Crystal; Symmetry; Method; ΔHf [eV per atom]
Tl2HfO3; Pnma; r2SCAN; -2.2
Tb6ThSe8; Fm-3m; r2SCAN; -2.1
Ca2Mn2O5; Pbam; r2SCAN+U; -2.6
TiCuSi; P4/nmm, tetragonal; LDA; -0.6
MgCo2Al6O12; I41/amd, tetragonal; r2SCAN+U; -3.0
MnFe2Ni; P4/mmm, tetragonal; r2SCAN; 0.0
Li2Mg2Te3; Cmcm, orthorhombic; r2SCAN; -1.0
MgZr8Al2Pb4N4; Pm, monoclinic; PBEsol; -1.0